| formula | symmetry | case | method | remark | result |
|---|---|---|---|---|---|
| Ge2Bi2Te5 | Cm | +1.6% biaxial strain in the (100) plane | WC | - | calculated direct band gap 0.280 eV |
| ThFe2Si2 | I4/mmm | uniaxial ε_[100] = -3.6%, ε_⊥ = 0 | r²SCAN | - | DOS within ~0.2 eV of E_F 0.597 states/eV per atom; strain energy per atom 18.83 meV/atom; uniaxial stress (tension positive) -10.93 GPa |
| W3Te4 | P63/m | - | PBEsol | - | DOS within ~0.4 eV of E_F 0.574 states/eV per atom |
| Zn3S2Se | R3m | - | HSE06 | doubtful: it includes the strain energy of another functional's geometry | heat of formation -0.93 eV atom⁻¹ |
| Sc2PdCu | P4/mmm | - | LDA | - | calculated band gap E_g 0.00 eV |
| C14H24CoN2O15P4 | C2/c | - | optB88-vdW+U | - | total magnetic moment per atom 0.05 μB per atom |
| Ga4BPAs4 | Imm2 | ε_biax = +2% in the (100) plane | WC | - | calculated direct band gap 0.152 eV |
| Fe7Pt | I4/mmm | - | SevenNet-0 (machine-learned potential) | - | min. optical phonon freq. at Γ (imag. as negative) 46.99 cm-1 |
| Ru3RhAl4 | Cmmm | - | HSE06 | - | calculated band gap E_g 0.00 eV |
| Pb3CdSe4 | Amm2 | under an applied pressure of 2 GPa | TASK | - | strong-absorption onset (α = 10 μm⁻¹) 2.307 eV; R(589 nm) 37.63 %; real refractive index (589 nm) 4.168; real refractive index (193 nm) 1.209; extinction coefficient at 193 nm 2.022 |
| MnCr5 | Cmmm | - | SevenNet-l3i5 (machine-learned potential) | - | min. optical phonon freq. at Γ (imag. as negative) 114.0 cm-1 |
| Ge2S3H2 | R-3 | +0.75% biaxial strain in the (0001) plane | SevenNet-l3i5+D3(BJ) (machine-learned potential) | doubtful: it relaxed to a cell whose proportions differ from the given one's by over 8% | volume 20.0 Å3/atom |
| SiC | P-4m2 | - | BLYP | - | DOS within ~0.2 eV of E_F 0.265 states/eV per atom |
| PoBiBr | P3m1 | uniaxially strained by +3% along [11-20] | r²SCAN+rVV10 | - | hole effective mass (harmonic mean over directions) 0.941 m₀; median photon energy of the optical transitions 3.243 eV; strain energy per atom 3.635 meV/atom; uniaxial stress (tension positive) 1.085 GPa |
| Mn3Pt5 | P2/m | +1% biaxial strain in the (001) plane, other dimensions held | PBEsol+DMFT | - | maximum long-time d-shell magnetic moment in the paramagnetic phase 3.886 Bohr magnetons; instantaneous d-shell moment (maximum over sites) 3.999 Bohr magnetons |
| Ca5Au4In | P4/mmm | - | PBEsol | - | DOS within ~0.2 eV of E_F 0.644 states/eV per atom |
| RuNiCoGa | F-43m | - | MACE-MPA-0 (machine-learned potential) | without LO-TO splitting | highest Γ-point phonon frequency 200 cm-1 |
| Pb2LiCuS2F2 | P-4m2 | ε_biax = -2.4% in the (001) plane | HSE06 | - | calculated band gap E_g 2.15 eV |
| Al2PSb | I-42d | uniaxially strained by -1.6% along [100] | M06-2X | - | calculated direct band gap 3.757 eV |
| Ag4TeSeS6 | P1 | - | PBEsol | - | strong-absorption onset (α = 10 μm⁻¹) 1.429 eV; R(589 nm) 37.72 %; real refractive index (589 nm) 3.666; extinction coefficient at 589 nm 1.331; real refractive index (193 nm) 2.064; extinction coefficient at 193 nm 1.743 |
| ZrPt5Co2 | I4/mmm | ferromagnetic order | r²SCAN | - | heat of formation -0.58 eV atom⁻¹ |
| FeGe2F6 | P-1 | - | rev-vdW-DF2 | - | calculated band gap E_g 0.16 eV |
| monoclinic double perovskite Sr2CrSbO6 | C2/m | all spins aligned parallel | LDA | - | volume 11.9 Å3/atom |
| Hf2N2Se | Immm | - | SevenNet-0+D3(BJ) (machine-learned potential) | - | heat of formation -1.72 eV atom⁻¹ |
| InAl5B2N8 | P3m1 | - | LDA | doubtful: it includes the strain energy of another functional's geometry | heat of formation -1.14 eV atom⁻¹ |
| Tl2CaMn2Te4 | C2/m | - | PET-OMat-S (machine-learned potential) | - | heat of formation -0.53 eV atom⁻¹ |
| V2SnO6 | C2/c | in the Ta2SnO6 lattice | HSE06 | - | calculated direct band gap 1.754 eV |
| Sc2AsTe | P6_3/mmc | - | PBEsol | - | bulk modulus B_0 82 GPa |
| Mg3SnGe5P6 | Cm | - | r²SCAN | - | volume 19.3 Å3/atom |
| Ca2CoZnO2S2 | P3m1 | - | HSE06 | - | calculated band gap E_g 2.86 eV |
| MnGaGe | P4/nmm | ferromagnetic order | r²SCAN | - | volume 15.9 Å3/atom |
| LaMg5Ga2 | Immm | - | r²SCAN | - | a-axis length 4.355 Å; lattice constant b 8.171 Å; unit-cell parameter c 10.31 Å; density 3.620 g/cc; avg. NN distance r_NN 2.784 Å |